OFR2 gives FePt2 in I4_1/amd (remark: not the ground state) a magnetic moment per atom of 0.00 μB/atom.

r²SCAN predicts that VSn2PtS8 in P-3m1 (nonmagnetic calculation) (remark: doubtful: it includes the strain energy of another functional's geometry) has a relative energy vs. FM start of 313.6 meV per V atom.

PBEsol gives a freestanding sheet of InCl3 a valence band maximum below the vacuum level of 8.14 eV.

r²SCAN predicts that Ga5P2AsSb2 in I-4m2 (lattice fixed to that of In5P2AsSb2) has a GH of 29.03 GPa, a Young's modulus (Voigt–Reuss–Hill average) of 58.46 GPa, a second-order elastic constant C11 of 60.16 GPa, a second-order elastic constant C12 of -3.07 GPa, a second-order elastic constant C13 of 2.12 GPa and a second-order elastic constant C33 of 55.19 GPa.

PBEsol+SOC predicts that K2MoF6 in P-3m1 has a magnetic moment per atom of 0.22 μB/atom.

PET-OMAD-S (machine-learned potential) gives MoSe3 in Imma a volume per atom of 21.9 A^3/atom.

PBEsol predicts that Si2CN4 in Aea2 (uniaxial strain ε = -0.5% along [010]) has an effective mass of electrons of 1.02 mₑ.

PBEsol gives YRu3Si2 in P6/mmm (under biaxial strain of +2% in the (10-10) plane, other dimensions fixed) an E_strain of 17.34 meV/atom and an average of the two in-plane principal stresses (tension taken as positive) of 8.498 GPa.